Simulation summary

compound  symmetry  theory  electron mass (along b) [m_e]
AgPd(BF4)2  C2/m, No. 12  r²SCAN  24